{"compound": "hydroxylated wurtzite-phase ZnO(10-10) carrying 3.0 terminal and 3.0 bridging OH with 3.0 co-adsorbed H2O per nm²", "system": "C atom (in C4H13N2Si; bonded to 3 H and N; one of 4 alike) of the adsorbed product of the step O-H* + SiH(NMe2)3 → O-SiH(NMe2)2* + HNMe2, coverage 0.75 × 10¹⁴ cm⁻²", "method": "HSE06 ΔSCF on r2SCAN+rVV10 geometries", "remark": "not checked against measurements; the product may have lower forms", "core-level C 1s binding-energy shift (relative to C bonded to 3 H and N in gaseous SiH(NMe2)3) [eV]": -0.63}
{"compound": "zinc-blende InP", "space_group": "F-43m", "system": "C on P's site next to a vacancy of P, charge +1, spin 1/2, about Cs symmetry, nucleus: In with 4 P at 2.55 to 2.60 Å, 8.4 Å from the atom with the most spin, mean of 2 alike", "method": "DD-PBE0 on HSE06 geometries", "remark": "this charge is never the stable one; rough, as it's sensitive to the k-mesh; the isotropic part lacks core polarization", "isotropic ¹¹⁵In hyperfine coupling a [MHz]": 35.1, "axial ¹¹⁵In hyperfine coupling b (A∥ = a + 2b) [MHz]": 1.70}
{"compound": "MoN", "space_group": "Pnma, No. 62", "system": "Ir(N), rich limits from the elemental reference phases or the onset of spontaneous vacancy formation, neglecting secondary compound phases", "method": "PBEsol on r2SCAN geometries", "remark": "not checked against measurements; the perfect host can distort, which makes this less sure", "solution energy (Mo-rich, Ir from bulk Ir) [eV]": 5.58, "solution energy (N-rich, Ir from bulk Ir) [eV]": 6.65}
{"compound": "Pt(111)/Pca2_1-Hf0.5Zr0.5O2(111)/Pt(111) junction in short circuit", "system": "6 cation planes thick, ordered alloy, fcc Pt strained to fit the film, abrupt single-domain model, polarization counted from cubic fluorite, with 1/2 N added for each outermost cation at its top interface, polarized toward the top interface, at the interface that the polarization points toward", "method": "r2SCAN+rVV10", "remark": "not checked against measurements; an electrode reconstructed", "distance from the film's outermost cations to the electrode's first plane [Å]": 3.39, "buckling of the electrode's first plane [Å]": 0.27, "Bader charge of the nearer half of the electrode [e/nm²]": 0.29, "mean Bader charge of the film's outermost N [e]": -0.39, "mean Bader charge of the film's outermost O [e]": -1.28, "greatest height of the film's N beyond its outermost cations [Å]": 1.67}